{"formula": "HfZrN2", "sg": "No. 12", "xc": "PBEsol", "computed E_g [eV]": 0.00}
{"formula": "SrIrIn4", "sg": "No. 51", "case": "indium-site lead (next to 2 Ir), 1 of 16 replaced", "xc": "PBEsol", "near-Fermi-level density of states (DOS, window half-width ≈ 0.4 eV) [states/eV per atom]": 0.254}
{"formula": "RuCu2Al3", "sg": "No. 123", "xc": "PET-OMat-S (machine-learned potential)", "cell volume per atom [Å³/atom]": 13.4}
{"formula": "NbWSi3C5", "sg": "P3m1", "xc": "optB86b-vdW", "near-Fermi-level density of states (DOS, window half-width ≈ 0.4 eV) [states/eV per atom]": 0.305}
{"formula": "Si8C7Ge", "sg": "F-43m", "case": "neutral C vacancy (site 2 of 2), 64-atom cell, from the pure elements", "xc": "SevenNet-l3i5 (machine-learned potential)", "defect formation enthalpy ΔH_f [eV]": 2.58}
{"formula": "In4Se3S", "sg": "No. 160", "case": "neutral indium-site vacancy (site 4 of 4), supercell size: 32 atoms, reference: pure elements", "xc": "MACE-MPA-0 (machine-learned potential)", "remark": "doubtful: it includes the strain energy of another functional's geometry", "defect formation enthalpy ΔH_f [eV]": 1.85}
{"formula": "L21 TiPd2In", "case": "(110) surface plane, 9.0 Å thin film", "xc": "r2SCAN+rVV10+SOC", "remark": "doubtful: it includes the strain energy of another functional's geometry", "surface energy [J m-2]": 1.69}
{"formula": "SnGe4S4Te", "sg": "R3m", "case": "(11-20) surface, 5.8 Å film", "xc": "PBEsol", "IP [eV]": 4.72}
{"formula": "Rh2NiGa3", "sg": "No. 123", "case": "gallium-site zinc (14-fold site), 1 of 12 replaced", "xc": "LDA", "remark": "doubtful: it includes the strain energy of another functional's geometry", "substitution energy E_sub [eV]": 0.11}
{"formula": "Rh2B", "sg": "Pnma", "case": "(010) surface, 5.7 Å film", "xc": "WC", "workfunction [eV]": 5.03}
{"formula": "SrIn5", "sg": "Cmmm", "case": "(100) surface, 4.7 Å film", "xc": "WC", "remark": "doubtful: it includes the strain energy of another functional's geometry", "surface energy [J m-2]": 0.66}
{"formula": "IrPt2", "case": "(10-10)-oriented slab, ≈12-Å-thick layer, film plane {211} in the underlying cubic frame", "xc": "HSE06", "workfunction [eV]": 5.51}
{"formula": "Hf2Ti3MoSi4", "sg": "Pm", "xc": "mBEEF", "cell volume per atom [Å³/atom]": 15.6}
{"formula": "Cs2NbCl4I2", "sg": "No. 139", "xc": "PBEsol", "cell volume per atom [Å³/atom]": 33.8}
{"formula": "SnAs", "sg": "No. 107", "case": "neutral arsenic-site vacancy, 32-atom supercell", "xc": "WC", "near-Fermi-level density of states (DOS, window half-width ≈ 0.4 eV) [states/eV per atom]": 0.329}
{"formula": "La2Rh4AlGe3", "sg": "No. 115", "case": "neutral rhodium-site vacancy (site 3 of 3), supercell size: 30 atoms, reference: pure elements", "xc": "N12", "remark": "doubtful: it includes the strain energy of another functional's geometry", "defect formation enthalpy ΔH_f [eV]": 1.92}
{"formula": "MgZrNi2", "case": "(010) film, about 10 Å thick (on the ordered crystal's own axes)", "xc": "r2SCAN", "workfunction [eV]": 3.77}
{"formula": "NaAlSnPbO6", "sg": "R3", "xc": "r2SCAN", "CBM effective mass [m_0]": 0.28}
{"formula": "L12 Fe3Ge", "case": "iron-site lithium, 1 of 24 replaced", "xc": "MACE-MPA-0 (machine-learned potential)", "substitution energy E_sub [eV]": -0.07}
{"formula": "In5Al3As8", "sg": "No. 6", "case": "neutral indium-site vacancy (site 5 of 5), supercell size: 32 atoms, reference: pure elements", "xc": "r2SCAN", "remark": "doubtful: it includes the strain energy of another functional's geometry", "defect formation enthalpy ΔH_f [eV]": 3.82}
{"formula": "YIr4Ga6", "case": "(001)-oriented slab, film thickness ~9 Å, plane indexed on the ordered lattice, Cd replacing the outermost Ga atoms", "xc": "PBEsol", "average nearest-neighbor distance [Å]": 2.531, "thickness excluding van der Waals radii [Å]": 8.606, "nearest-neighbour distance from a substitution site to the rest of the slab [Å]": 2.785}
{"formula": "MgCdAgInS4", "sg": "No. 8", "xc": "PBEsol", "CBM effective mass [m_0]": 0.12}
{"formula": "SrZrCu10", "sg": "No. 47", "case": "copper-site palladium (site 2 of 5), 1 of 20 replaced", "xc": "optB88-vdW", "near-Fermi-level density of states (DOS, window half-width ≈ 0.4 eV) [states/eV per atom]": 0.534}
{"formula": "ScBiS3", "sg": "No. 11", "case": "sulfur-site antimony (next to 3 Bi), 1 of 24 replaced", "xc": "PBEsol", "net magnetic moment of the simulation cell (spin only) [μB]": 1, "maximum spin magnetic moment on a single atom [μB]": 0.336}